DFT results

Q: What does DFT-HSE06 give for Ba$_3$Lu$_2$O$_7$ in I4/mmm (12 GPa)?
A: The density of states within about 0.4 eV of the Fermi level is 0.494 states/eV per atom.